Computed values

compound & space group & functional & magnetic moment [μB/atom] \\
\hline
trigonal ScZr$_{2}$O$_{2}$ & P$\bar{3}$m1, no. 164 & r2SCAN meta-GGA & 0.03 \\
Na-Sc-Ir-Au compound NaSc5Ir4Au2 & P4/mmm, tetragonal & DFT (PBEsol) & 0.00 \\
monoclinic BaHf$_{9}$N$_{12}$ & C2/m, no. 12 & r2SCAN+rVV10 & 0.00 \\
orthorhombic Pt$_{8}$Cu$_{7}$In$_{3}$ & Cmmm, no. 65 & vdW-DF-cx & 0.00 \\
monoclinic TaSbO$_{5}$ & P2/c, no. 13 & HSE06 hybrid DFT & 0.00 \\
tetragonal ThAl$_{4}$C$_{4}$ & I4/m, no. 87 & r2SCAN meta-GGA & 0.00 \\
tetragonal ReAuAlSi & P4/nmm, no. 129 & r2SCAN meta-GGA & 0.00 \\
La3Fe2Sb6 & Cmme & r2SCAN meta-GGA & 0.00 \\
hexagonal K$_{2}$Ta$_{3}$S$_{6}$ & P6$_{3}$/mcm, no. 193 & r2SCAN meta-GGA & 0.00 \\
PoO2 & Fm-3m & r2SCAN+U & 0.00 \\
Ir5Si4 & P21/m & r2SCAN meta-GGA & 0.00 \\
monoclinic Li$_{12}$Cu$_{10}$Te$_{11}$ & C2, no. 5 & r2SCAN+rVV10 & 0.00 \\
orthorhombic Pd$_{6}$AuAl & Cmcm, no. 63 & r2SCAN meta-GGA & 0.00 \\
trigonal RbSc$_{3}$Th$_{2}$Se$_{6}$ & P$\bar{3}$m1, no. 164 & r2SCAN meta-GGA & 0.00 \\
Mg15PdGa32O64 & C2/m & r2SCAN meta-GGA & 0.00 \\
monoclinic K$_{2}$(SH)(SeH) & Pm, no. 6 & HSE06 hybrid DFT & 0.00 \\